r2SCAN run on ilmenite-type ZnSiO3 in R-3, no. 148, substitutional Mg impurity at the Si site, 1 in 14 finished: unit-cell parameter a = 4.781 Å, unit-cell parameter c = 13.72 Å, average nearest-neighbor distance at the 6-coordinate dopant site = 2.015 Å, per-atom volume change ΔV/V_0 = 0.993 %
RS-DDH run on LaTaN2O in Fmmm finished: calculated band-gap energy = 1.3 eV; vs lab value: LaTaN2O (perovskite): optical gap = 2.0 eV (powder, 298 K, diffuse reflectance onset)